DFT results

Within HISS+SOC, a (010)-oriented surface of MgTe (magnesium telluride) (Pmmn) (film 7.0 angstroms in thickness) is found to have an IP of 6.3 eV.
Within HISS, a (100)-oriented surface of KNaMoO2F4 (P4/nmm) (film 6.0 angstroms in thickness) is found to have an IP of 9.2 eV.
Within N12, a (100)-oriented surface of RaAgPoF (P4/nmm) (film 7.0 angstroms in thickness) is found to have an IP of 2.9 eV.
The (010) surface of BaN3Cl (P21/m) (6.7 Å film) was studied in BEEF-vdW, where its IP equals 5.9 eV.